DFT (PBE) predicts that BaSc2HfO6 (#123) has a hole effective mass (harmonic mean over directions) of 1.028 m_0.
LDA+SOC gives ZrTa (#65) a density of states at the Fermi level of 1.701 states/eV per atom and an average v_F of 4.309 10⁵ m/s.